Simulation summary

## bare CoSi2(111), ending in a Si-Co-Si trilayer, ordered monolayer of the carboxylic acid C13H26O2 (R-COOH → RCOO* + ½ H2, R = dodecyl)
optB88-vdW on rev-vdW-DF2 geometries results
remark: this kind of calculation missed its lab check; at one density or more, includes a rearrangement of the surface
energetically most favorable coverage on a per-molecule basis (out of 3.28, 4.1 and 5.47): 4.10 molecules/nm²